First-principles data

DFT (r2SCAN) predicts that Ba2NiGe3 (Fmmm) has a C11 of 112 GPa, a C12 of 24.3 GPa, a C13 of 37.5 GPa, a C22 of 91.9 GPa, a C23 of 21.6 GPa and a C33 of 112 GPa.
DFT (r2SCAN) predicts that AgAuF6 (R-3) has a C15 of -2.9 GPa.
DFT (r2SCAN) gives Ag2SF (Imma) a C44 of 8.9 GPa, a C55 of 9.2 GPa and a C66 of 8.4 GPa.
DFT (r2SCAN) predicts that NiPd2 (I4/mmm) has a C11 of 284 GPa, a C12 of 118 GPa, a C13 of 165 GPa, a C33 of 232 GPa, a C44 of 107 GPa and a C66 of 61.1 GPa.
r2SCAN+rVV10 predicts that HgZn2Te3 (Cc) has a C46 of -7.3 GPa.
DFT (r2SCAN) gives Tl2Cu3(SeO3)6 (P-1) a C24 of -0.5 GPa, a C25 of -0.4 GPa, a C26 of 14.9 GPa, a C34 of -4.4 GPa, a C35 of -4.6 GPa and a C36 of 9.5 GPa.
r2SCAN+U gives YFeGe2O7 (C2/m) a C46 of -27.6 GPa.
DFT (r2SCAN) gives barium pyrovanadate (P-1) a C24 of -0.7 GPa, a C25 of 4.6 GPa, a C26 of -2.4 GPa, a C34 of 4.8 GPa, a C35 of 3.9 GPa and a C36 of -7.0 GPa.
r2SCAN+rVV10 gives C11H8FeN4O7 (P-1) a C45 of -0.6 GPa, a C46 of 4.7 GPa and a C56 of -0.4 GPa.
DFT (r2SCAN) predicts that HfRh2Zn (Fm-3m) has a C11 of 289 GPa, a C12 of 157 GPa and a C44 of 96.8 GPa.
r2SCAN+rVV10 predicts that C9H15N5O3 (P-1) has a C44 of 9.2 GPa, a C55 of 9.4 GPa, a C66 of 9.6 GPa, a C14 of 0.8 GPa, a C15 of -1.1 GPa and a C16 of -0.5 GPa.
r2SCAN+rVV10 gives BaAg2GeTeSe3 (P1) a C24 of -5.4 GPa, a C25 of 4.2 GPa, a C26 of -6.7 GPa, a C34 of -4.4 GPa, a C35 of 8.5 GPa and a C36 of -2.1 GPa.